Calculated properties

With GGA-PBE, we obtain for ordered Mg₀.₄Cd₀.₂Zn₀.₄O (R3m) (ε_[11-20] = -2%, uniaxial) a conduction-band effective mass of 0.22 mₑ.